- MoTiN$_{2}$ (No. 164), ordering with P$\bar{3}$m1 symmetry, 62% of pairs unlike: GGA-PBE density of states within about 0.4 eV of the Fermi level 0.404 states/eV per atom, energy relative to the Cc order -1.126 meV/atom
- NbHfTe$_{4}$ (No. 10): rev-vdW-DF2 volume 27.8 Å³ per atom
- V$_{3}$O$_{4}$ (No. 227), (001) biaxial strain, ε = +2.4%: rev-vdW-DF2 density of states within about 0.4 eV of the Fermi level 0.826 states/eV per atom, spin polarisation near the Fermi level 61.16 %, largest spin moment on one atom 2.072 μB
- CuNiLi$_{2}$O$_{4}$ (No. 119): PET-OMat-S (machine-learned potential) elastic constant C44 76.86 GPa, Poisson's ratio (Hill average) 0.237, longitudinal speed of sound in a polycrystal 6.825 km/s, transverse speed of sound in a polycrystal 4.005 km/s, elastic Debye temperature 643.8 K
- Sn$_{6}$Cu$_{2}$Pd$_{3}$Co (No. 164): r²SCAN energy of formation -0.22 eV per atom
- In3Sb2As (C2221): DFT-LDA energy relative to the I-4m2 order -6.501 meV/atom
- L10 CuNi: GGA-PBEsol volume 10.8 Å³ per atom
- Zn$_{4}$PtMn$_{3}$ (No. 65): WC density of states within about 0.2 eV of the Fermi level 0.643 states/eV per atom, spin polarisation near the Fermi level -50.55 %, largest spin moment on one atom 3.270 μB